formula  symmetry  functional  HSE06-D4 Ead of O [eV]
(01-12)-oriented rhombohedral Ti8C4N surface  R-3m  the study of adsorption in HSE06+D4 (starting from r2SCAN's structures)  -3.88